Simulation summary

We ran HSE on Au3Li3HF5 in Cm, No. 8 (remark: doubtful: the cell and its end members may not have kept one structure) and found that its enthalpy of mixing ΔH_mix from the R-3m end members LiAuH2 and LiAuF2 is -52.32 meV atom⁻¹.